CsFe2As2 in I4/mmm, tetragonal, (101) surface, 3.6 Å thick film / DFT (PBEsol) / magnetization M: 0.9 Bohr magnetons per atom
γ-Ni, (111) surface, 5.9 Å thick film / revPBE / magnetization M: 0.7 Bohr magnetons per atom
1T-FeCl2, free-standing 2D crystal, 1 monolayer / LDA (VWN) / magnetization M: 1.3 Bohr magnetons per atom
FeAlF5 in Immm, orthorhombic, (100) surface, 5.4 Å thick film / RPBE / magnetization M: 0.6 Bohr magnetons per atom
C40 VSi2 in P6422, (0001) surface, 12.6 Å film / DFT (PBEsol) / magnetization M: 0.1 Bohr magnetons per atom
MnPdGe in P-62m, hexagonal, (10-10) surface, 10.2 Å thick film / DFT (PBEsol) / magnetization M: 1.2 Bohr magnetons per atom
CoPd in R-3m, (11-20) surface, 5.4 Å film / DFT (PBE) / magnetization M: 1.1 Bohr magnetons per atom
AgCrS2 in R3m, rhombohedral, (11-20) surface, 7.1 Å thick film / r2SCAN meta-GGA / magnetization M: 0.8 Bohr magnetons per atom
FeCo2 in P-6m2, hexagonal, (11-20) surface, 6.1 Å thick film / r2SCAN meta-GGA / magnetization M: 2.2 Bohr magnetons per atom
CoRhAl2 in P4/mmm, tetragonal, (110) surface, 10.4 Å thick film / r2SCAN+rVV10 / magnetization M: 0.1 Bohr magnetons per atom
BaMn2P2 in I4/mmm, tetragonal / DFT (PBEsol) / magnetization M: 0.5 Bohr magnetons per atom
NiPt in P-6m2, hexagonal, (11-20) surface, 9.5 Å thick film / vdW-DF-cx / magnetization M: 0.5 Bohr magnetons per atom
Cu3Au-type Pt3Mn, (111) surface, 6.8 Å thick film / DFT (PBE) / magnetization M: 1.2 Bohr magnetons per atom
GdCl3 in P63/m, (0001) surface, 8.1 Å film / DFT (PBE) / magnetization M: 1.8 Bohr magnetons per atom
FePt2Ni in Pmmm, (110) surface, 8.6 Å film / DFT-LDA / magnetization M: 1.0 Bohr magnetons per atom
L12 Ni3Ga, (111) surface, 8.1 Å thick film / WC / magnetization M: 0.2 Bohr magnetons per atom
FeCo2Pd in P4mm, tetragonal, (110) surface, 3.7 Å thick film / DFT (PBE) / magnetization M: 1.7 Bohr magnetons per atom
CoFe, (010) surface slab, roughly 10 Å in thickness, a {110} face of the cubic parent, outermost iron substituted with manganese / PW91 / magnetization M: 2.2 Bohr magnetons per atom
MnFe2Co in P4mm, tetragonal, (110) surface, 7.9 Å thick film / r2SCAN meta-GGA / magnetization M: 2.6 Bohr magnetons per atom
L10 NiFe in P4/mmm, tetragonal, (101) surface, 8.1 Å thick film / DFT (PBE) / magnetization M: 1.7 Bohr magnetons per atom
TiVP2S6 in C2, monoclinic / DFT-LDA (remark: doubtful) / magnetization M: 0.1 Bohr magnetons per atom
L12 PrPt3 in Pm-3m, (111) surface, 4.7 Å film / DFT (PBEsol) / magnetization M: 0.4 Bohr magnetons per atom
cattierite (CoS2), (001) surface, 10.8 Å thick film / DFT (PBEsol) / magnetization M: 0.0 Bohr magnetons per atom
Sr2FeO4, (001) surface slab, thickness t ≈ 12 Å (ordered-cell indices), Mg substitution at the outermost Sr sites / DFT (PBE) / magnetization M: 0.4 Bohr magnetons per atom